Computed values

compound; functional; remark; result
interstitial H in amorphous In-W oxide (In:W = 14:1); DD-PBE0; "a learned potential made the glass; the activation energy is too high, to judge by measurements on In-Ga-Zn oxides"; standard deviation among samples of the long-range migration barrier measured from the deepest site, charge +1 0.17 eV
interstitial H in amorphous In-Ga-Zn oxide (In:Ga:Zn = 3:1:2); DD-PBE0; "a learned potential made the glass; the activation energy is too high, to judge by measurements"; standard deviation among samples of the long-range migration barrier measured from the deepest site, charge +1 0.15 eV
an O vacancy in amorphous In-Ga-Zn oxide (In:Ga:Zn = 10:1:1); DD-PBE0; "a learned potential made the glass; not checked against measurements"; standard deviation among samples of the long-range migration barrier measured from the deepest site, charge +2 0.23 eV